Computed values

Task: estimate the r2SCAN meta-GGA result for the P6₃mc phase of GaN with 1.39% of its nitrogen atoms replaced by antimony (6.1×10²⁰ cm⁻³) (neutral dopants in a periodic supercell, undoped r2SCAN lattice parameters, without SOC) (remark: not checked against measurements).
Answer: computed mean energy of the impurity band in the gap (above the valence band edge) 0.71 eV, computed bottom of the impurity band in the gap (above the valence band edge) 0.59 eV, computed top of the impurity band in the gap (above the valence band edge) 0.82 eV, filling of the impurity band in the gap 100 %, share on Sb of the impurity band in the gap 36 % and share on Sb's neighbors of the impurity band in the gap 16 %

Task: estimate the TASK on r²SCAN geometries result for Si3Ge:Mg (P-4m2, [Mg] = 7.5×10²⁰ cm⁻³, 6.25% of Ge sites) (ordered alloy supercell, periodic charge-neutral doping, pristine r2SCAN lattice constants, SOC not included) (remark: not checked against measurements; its carriers are neither clearly free nor bound; the valence band edge is ill-defined).
Answer: computed mean energy of the impurity band in the gap (above the valence band edge) 0.09 eV, computed bottom of the impurity band in the gap (above the valence band edge) -0.18 eV, computed top of the impurity band in the gap (above the valence band edge) 0.30 eV, filling of the impurity band in the gap 26 %, share on Mg of the impurity band in the gap 4 % and share on Mg's neighbors of the impurity band in the gap 28 %

Q: What does r2SCAN meta-GGA give for c-Si (Fd-3m) at a substitutional Zn doping level of 3.9×10²⁰ cm⁻³ (atomic fraction 0.781%) (neutral dopants in a periodic supercell, undoped r2SCAN lattice parameters, without SOC) (remark: not checked against measurements; its carriers are neither clearly free nor bound; the valence band edge is ill-defined)?
A: The computed mean energy of the impurity band in the gap (above the valence band edge) is 0.11 eV, the computed bottom of the impurity band in the gap (above the valence band edge) is 0.01 eV, the computed top of the impurity band in the gap (above the valence band edge) is 0.24 eV, the filling of the impurity band in the gap is 38 %, the share on Zn of the impurity band in the gap is 11 % and the share on Zn's neighbors of the impurity band in the gap is 21 %.

Q: What does LAK on r²SCAN geometries give for Si3Ge (P-4m2) with O on 2.08% of the Si sites (7.5×10²⁰ cm⁻³) (ordered alloy, periodic array of neutral dopants, site beside 2 Si and 2 Ge, at the undoped r2SCAN lattice, site symmetry mm2, no spin-orbit coupling) (remark: not checked against measurements)?
A: The computed mean energy of the impurity band in the gap (above the valence band edge) is 0.78 eV, the computed bottom of the impurity band in the gap (above the valence band edge) is 0.61 eV, the computed top of the impurity band in the gap (above the valence band edge) is 1.07 eV, the filling of the impurity band in the gap is 0.0 %, the share on O of the impurity band in the gap is 1 % and the share on O's neighbors of the impurity band in the gap is 51 %.

Task: estimate the TASK on r²SCAN geometries result for Zn2SnO4 (P4122) with 6.25% of the Zn sites occupied by Ge (1.5×10²¹ cm⁻³) (neutral dopant in a periodic supercell, site coordinated by 4 O, undoped r2SCAN lattice parameters, site symmetry 2, without SOC) (remark: not checked against measurements; another form is close in energy, and other methods may prefer it).
Answer: computed mean energy of the impurity band in the gap (above the valence band edge) 2.01 eV, computed bottom of the impurity band in the gap (above the valence band edge) 1.65 eV, computed top of the impurity band in the gap (above the valence band edge) 2.08 eV, filling of the impurity band in the gap 100 %, share on Ge of the impurity band in the gap 30 % and share on Ge's neighbors of the impurity band in the gap 47 %

Q: What does r2SCAN meta-GGA give for the P6₃mc phase of GaN with 1.39% of its nitrogen atoms replaced by bismuth (6.1×10²⁰ cm⁻³) (neutral dopants in a periodic supercell, undoped r2SCAN lattice parameters, without SOC) (remark: not checked against measurements)?
A: The computed mean energy of the impurity band in the gap (above the valence band edge) is 0.93 eV, the computed bottom of the impurity band in the gap (above the valence band edge) is 0.82 eV, the computed top of the impurity band in the gap (above the valence band edge) is 1.04 eV, the filling of the impurity band in the gap is 100 %, the share on Bi of the impurity band in the gap is 33 % and the share on Bi's neighbors of the impurity band in the gap is 18 %.

Q: What does HSE06 on r²SCAN geometries give for 4H-SiC:Pb (P63mc, 1.56% of C sites, [Pb] = 7.6×10²⁰ cm⁻³) (ordered array of neutral impurities on hexagonal (h) sites, 4 nearest-neighbor Si, pure host's r2SCAN lattice, local symmetry 3m, spin-orbit coupling neglected) (remark: not checked against measurements; another form is close in energy, and other methods may prefer it)?
A: The computed mean energy of the impurity band in the gap (above the valence band edge) is 1.01 eV, the computed bottom of the impurity band in the gap (above the valence band edge) is 0.80 eV, the computed top of the impurity band in the gap (above the valence band edge) is 1.33 eV, the filling of the impurity band in the gap is 100 %, the share on Pb of the impurity band in the gap is 32 % and the share on Pb's neighbors of the impurity band in the gap is 21 %.

Q: What does TASK on r²SCAN geometries give for tellurium-doped diamond (Fd-3m, 3.12% of C sites substituted, 5.5×10²¹ cm⁻³) (periodic impurity array (q = 0), undoped r2SCAN latt. params., site sym. 3m, w/o SOC) (remark: not checked against measurements; another form is close in energy, and other methods may prefer it; its carriers are neither clearly free nor bound)?
A: The computed mean energy of the impurity band in the gap (above the valence band edge) is 3.55 eV, the computed bottom of the impurity band in the gap (above the valence band edge) is 2.77 eV, the computed top of the impurity band in the gap (above the valence band edge) is 3.90 eV, the filling of the impurity band in the gap is 97 %, the share on Te of the impurity band in the gap is 34 % and the share on Te's neighbors of the impurity band in the gap is 32 %.